Calculated properties

1. hexagonal 4H polymorph of LaLuO3, stress-free, space group P31c: r2SCAN+rVV10 (remark: not checked against measurements; the 4H hexagonal cell is probably only metastable; the 4H hexagonal cell's phonons weren't tested) avg. bond distance for La 2.450 angstrom, effective coordination number (ECoN) of La 5.5, avg. bond distance for Lu 2.190 angstrom, effective coordination number (ECoN) of Lu 5.8
2. hexagonal 4H polymorph of LaScO3, stress-free, space group P31c: r2SCAN+rVV10 (remark: not checked against measurements; the 4H hexagonal cell's phonons weren't tested) avg. bond distance for La 2.456 angstrom, effective coordination number (ECoN) of La 5.6, avg. bond distance for Sc 2.095 angstrom, effective coordination number (ECoN) of Sc 5.8